Simulation summary

- amorphous In-Ga-Zn-O (In:Ga:Zn = 4:2:3), O atom (bonded to 2 Ga and 1 Zn; 3.81 Å from the defect) at interstitial H (charge -1; as a hydroxyl; nearest metals Ga at 2.2 Å, Zn at 2.2 Å, Ga at 2.5 Å, Zn at 2.6 Å and In at 3.1 Å): LAK on r²SCAN geometries (remark: such values missed their lab check; a learned potential made the glass; metals trap two of the electrons, and in HSE06 such forms are almost never as stable as charge +1; includes a lasting rearrangement of the glass) quadrupole coupling C_Q of ¹⁷O 4.28 MHz
- gadolinium-doped wurtzite AlN (16.7% of cation sites), (0001) film, equibiaxial strain -1%, one SQS realization (Al40Gd8N48), lowest unconstrained path found for polarization switching in 48 f.u.: r2SCAN (remark: not checked against measurements) switching barrier 61.0 meV per formula unit
- Si in place of one Ni atom in the top plane of the ferromagnetic Ni(111) surface: rev-vdW-DF2 (remark: this method missed its lab check on pure metals) substitution energy (Si taken from solid Si, Ni returned to ferromagnetic solid Ni) -1.87 eV, segregation energy (from the like site 4.0 Å deep, negative if this site is favored) -0.31 eV
- N2H4 on the AlN(0001) surface with 3/4 ML NH2 and 1/4 ML NH3 on the top Al atoms, molecular adsorbate, areal density 1.00 nm⁻²: rev-vdW-DF2//r²SCAN+rVV10 (remark: not checked against measurements; the slab has an unscreened polarization field) adsorption energy (negative if bound) -0.35 eV
- LuPt2Si in No. 62, structure relaxed with r2SCAN, axes chosen so that a > b > c: r2SCAN product ρλ of resistivity and mean free path (constant mean free path, along a) 35.6 ×10⁻¹⁶ Ω m², product ρλ of resistivity and mean free path (constant mean free path, along b) 19.2 ×10⁻¹⁶ Ω m², product ρλ of resistivity and mean free path (constant mean free path, along c) 18.4 ×10⁻¹⁶ Ω m², product ρλ of resistivity and mean free path (constant mean free path, from the conductivity's mean over directions) 22.3 ×10⁻¹⁶ Ω m²
- bare TiN(100) surface, full inhibitor layer of butanal (bound by butanal → C4H7O* + ½ H2), A = 1.78 nm², θ = 5.6 molecules nm⁻²: RPBE//r²SCAN+rVV10 (remark: r2SCAN+rVV10 missed its lab check on layers' densities and losses) mean reaction energy per molecule 0.05 eV, reaction energy of putting back the most weakly held molecule 1.36 eV
- K in Im-3m, r2SCAN structure: LAK product ρλ of resistivity and mean free path (constant mean free path) 22.9 ×10⁻¹⁶ Ω m²
- Ru in No. 225, platinum replacing ruthenium at the intrinsic stacking fault on the (111) plane: r²SCAN (VASP) Bader charge of Pt (on the site nearest the fault plane) -0.5 e, shortest Pt-Ru distance (on the site nearest the fault plane) 2.663 Å, displacement of Pt off its site (on the site nearest the fault plane) 0.03 Å, Bader charge of Pt (far from the fault) -0.5 e, shortest Pt-Ru distance (far from the fault) 2.711 Å, displacement of Pt off its site (far from the fault) 0.00 Å
- decomposition of surface-bound cyclo[CH(SiI2)CHCHCHCH] to surface cyclopentadienyl and surface SiI2 on NiSi(111) terminated by both Ni and Si: rev-vdW-DF2 (remark: this method missed its lab check) activation barrier from the adsorbed reactant 0.57 eV
- hydrogen-terminated silicon (100)-(2×1) with singly capped dimer atoms and 6.8 × 10¹⁴ cm⁻² of chlorine in place of hydrogen, recoil ejection of Cl from the surface, PKA: outermost Cl with 1 Cl–Si bond to the surface, E_PKA = 5.111 eV, direction: outward normal, cell: 1.18 nm², temperature: 0 K, one trajectory: r²SCAN molecular dynamics greatest force pulling the Cl back 2.74 eV/Å, rise of the Cl at the greatest force 0.60 Å, angle of its flight from the normal (as the Cl comes clear) 21 degrees, kinetic energy of its lateral motion (as the Cl comes clear) 0.07 eV, kinetic energy of the slab (as the Cl comes clear) 0.35 eV, largest displacement in the slab (as the Cl comes clear) 0.27 Å
- gaseous AlHF, name: fluorohydridoaluminium: ωB97X-D3(BJ) harmonic wavenumber (mode 1 of 3 in ascending order) 586 cm-1, harmonic wavenumber (mode 2 of 3 in ascending order) 812 cm-1, harmonic wavenumber (mode 3 of 3 in ascending order) 1822 cm-1
- the gas-phase dissociation LuI2⁺ → LuI + I⁺: ωB97M-V//ωB97X-D3(BJ) (remark: not checked against measurements; includes a large, rough spin-orbit shift) dissociation energy at 0 K 6.43 eV
- lone Cl atom on a single substrate-free layer of pristine 2D h-BN, at the TS for diffusion through the layer: rev-vdW-DF2 on r²SCAN+rVV10 geometries (remark: bonds of the sheet break open) net spin moment 1 μB
- a-InGaZnO4, O atom (neighbours Zn at 1.90 Å (which has 3 O), In at 2.05 Å (5 O), In at 2.23 Å (6 O); 2.97 Å from the defect) at an O vacancy (charge +1; the missing O was bonded to 1 Ga and 3 Zn; nearest metals Zn at 1.8 Å, Zn at 1.9 Å, Zn at 2.6 Å, Ga at 3.0 Å and In at 3.4 Å): LAK on r²SCAN geometries (remark: not checked against measurements; a learned potential made the glass; this form is never the stable one in HSE06) isotropic ¹⁷O hyperfine coupling -50.3 MHz, principal ¹⁷O hyperfine value (smallest in size) -35.1 MHz, principal ¹⁷O hyperfine value (middle in size) -35.8 MHz, principal ¹⁷O hyperfine value (largest in size) -80.2 MHz
- a Si dangling bond (backed by two O and one Si) near the interface of SiO2 on Si(001) (model 2), 0.9 Å into the amorphous SiO2 from interface 1: r2SCAN (remark: one site in one model; one charge is only metastable; the defect moves or rebonds away from this site; a nearby site is lower; a lower state of another sort isn't counted; the same calculation in HSE06 missed its lab check) transition level above valence band of Si (+1/0) 1.53 eV, transition level above valence band of Si (+1/-1) 1.29 eV
- wurtzite ZnO with Mg on 50% of the cation sites, (0001) film at +2% biaxial strain, one quasi-random Zn24Mg24O48 cell, uniform polarization reversal through the layered hexagonal structure: r2SCAN spontaneous polarization (half the charge switched along c) 70.8 μC/cm²
- an N vacancy near the interface of SiO2 on Si3N4, 5.0 Å into the amorphous Si3N4 from interface 2, at a site bonded to 3 Si: HSE06 (remark: one site in one model; not converged with the cell's size; this method missed its lab check) effective correlation energy U (charge -1) 3.28 eV, effective correlation energy U (charge -2) 0.42 eV
- Ni2Al3 in No. 164: r²SCAN + defect scattering theory (remark: not checked against measurements) residual resistivity per at.% of excess Ni (dilute limit, with interstitial Ni as the compensating defect) 15.4 μΩ cm, residual resistivity per at.% of excess Al (dilute limit, with Al on Ni's site as the compensating defect) 7.17 μΩ cm
- proton dissociation step [Sn(C2H3N3)(H2O)3]^2+ <=> [Sn(C2H3N3)(OH)(H2O)2]^+ + H^+ in water, ligand, in any protonation state: 1,2,4-triazole: PBE0-D3(BJ)/SMD//B3LYP-D4 with 12 explicit outer waters (remark: the same calculation in ωB97M-V/SMD missed its lab check; the method's mean absolute error on like measurements is 2.2 log units) pKa at 25 °C 0.8
- Ir(111) (clean surface), surface Ir atom (bonded to 9 Ir, and to Cl of the adsorbate; level with the adsorbate-free surface's top heavy atom; one of 3 alike) beside adsorbed atomic Cl, adsorption density 0.98 nm⁻²: PBEsol ΔSCF on r²SCAN+rVV10 geometries core-level Ir 4f7/2 binding energy (from the Fermi level, calibrated to one measured line) 60.47 eV, core-level Ir 4f7/2 binding-energy shift (relative to the substrate's own line) -0.34 eV
- amorphous In-Ga-Zn-O (In:Ga:Zn = 5:1:6), O atom (neighbours Zn at 1.89 Å (which has 4 O), Zn at 1.91 Å (4 O), Zn at 2.07 Å (3 O), In at 2.21 Å (7 O); 2.88 Å from the defect) at an O vacancy (charge 0; the missing O was bonded to 1 In and 3 Zn; nearest metals In at 1.5 Å, Zn at 1.5 Å, Zn at 2.4 Å, Zn at 2.9 Å and In at 3.5 Å), smeared by 1 eV, energy axis anchored to the peak position measured for ZnO: r²SCAN with a full core hole (remark: such values missed their lab check; a learned potential made the glass; it may ionize in a larger cell) onset of the O K-edge absorption (where the cross-section reaches 0.25 Mb) 532.17 eV, centroid of the O K-edge absorption (over 528 to 548 eV) 538.81 eV, peak energy of the O K-edge absorption (1st of 4 peaks) 534.0 eV, peak energy of the O K-edge absorption (2nd of 4 peaks) 539.1 eV, peak energy of the O K-edge absorption (3rd of 4 peaks) 544.4 eV, peak energy of the O K-edge absorption (4th of 4 peaks) 546.5 eV
- gas-phase EI fragmentation pathway BFI + e⁻ → BI + F⁺ + 2e⁻: B2GP-PLYP-D3(BJ)//ωB97X-D3(BJ) (remark: not checked against measurements) thermochemical threshold energy at 0 K 23.10 eV
- amorphous In-Ga-Zn-O (In:Ga:Zn = 1:1:2), Ga atom (bonded to 4 O; 3.75 Å from the defect) at an O vacancy holding one H (charge -1; as H on metal; the missing O was bonded to 2 Ga and 1 Zn; nearest metals In at 1.8 Å, Zn at 2.1 Å, Ga at 2.7 Å, In at 3.0 Å and Ga at 3.1 Å): r2SCAN (remark: such values missed their lab check; a learned potential made the glass; it may ionize in a larger cell; metals trap two of the electrons, and in HSE06 such forms are almost never as stable as charge +1; the sign means little, as η is near 1) quadrupole coupling C_Q of ⁷¹Ga 16.8 MHz, field-gradient asymmetry η 0.92
- Ru/W(211) (single adatom): PBEsol energy change on exchange with a surface atom 0.685 eV